Computed values

elementary step Al(CH3)2(ads) + ZrCl4(ads) → Al(CH3)2Cl(ads) + ZrCl3(ads) on Al-terminated D0_23 ZrAl3(110)
functional: harmonic transition-state theory on RPBE//rev-vdW-DF2
log10 of the forward rate constant in s⁻¹ (200 °C, per site at unit coverages): 2.6
log10 of the forward rate constant in s⁻¹ (300 °C, per site at unit coverages): 4.4
log10 of the forward rate constant in s⁻¹ (400 °C, per site at unit coverages): 5.6
log10 of the backward rate constant in s⁻¹ (300 °C, per site at unit coverages): 7.7